DFT results

When Ga–Sb bond cleavage in GaCl2(H2O)-SbH2 (a cluster model of GaSb) by H3PO4 in aqueous solution (3 additional explicit water molecules, 1 M etchant, pathway in which the metal first binds the incoming group) is calculated with B3LYP-D4/C-PCM (remark: this method missed its lab check; the metal has fewer neighbors than in many solids, so may react far more easily than its film; the metal may hold too few waters; ωB97M-V's barriers on metals are below measured ones), the ΔG at 25 °C from the lower to the upper of the two points defining the ωB97M-V barrier is 78.9 kJ mol⁻¹.